- monoclinic HfNb2TiO8 [Pm], under uniaxial strain of +2.4% in the [100] direction, other dimensions fixed: DFT (r2SCAN) density of electronic states g(E) within roughly 0.4 eV on either side of the Fermi level 0.433 states/eV per atom, E_strain 5.694 meV per atom, applied uniaxial stress (σ > 0 for tension) 7.088 GPa
- trigonal In3NAsSb [P3m1]: revPBE+D3(BJ) density of electronic states g(E) within roughly 0.4 eV on either side of the Fermi level 0.144 states/eV per atom
- tetragonal Pd3As [I-4]: DFT (PBEsol) density of electronic states g(E) within roughly 0.4 eV on either side of the Fermi level 0.427 states/eV per atom
- ZrMoSe5 [Pm], at 2.5 GPa: DFT (PBEsol) (remark: doubtful: the cells may differ in a second way, such as a distortion that only some of them made, so their differences needn't come from the stated change) density of electronic states g(E) within roughly 0.4 eV on either side of the Fermi level 0.473 states/eV per atom